We ran HSE06-D3(BJ)//r2SCAN+rVV10 on the etch step (*O)3Si(OSi(CH3)3) + HF(g) + HF(g) → (*O)2SiF(OSi(CH3)3) + *OH + HF(g) (HF breaking the Si-O back bond, with a second HF as the proton's relay) on a-SiO2 with 2.1 OSiMe3/nm² and 2.1 OH/nm² (initial d(Si-O) = 1.60, 1.60, 1.66, 1.66 Å at the reacting Si, 1.66 Å bond broken, cell area 1.45 nm²) (remark: r2SCAN+rVV10 missed its lab check on barriers; one patch of a glass that a learned potential made; one site of one small amorphous model; the reference surface relaxed to a lower form) and found that its E_act (adsorbed reactants → TS) is 1.01 eV, its transition-state energy relative to the separated reactants is 0.10 eV and its energy barrier for the back reaction from the adsorbed product complex is 1.37 eV.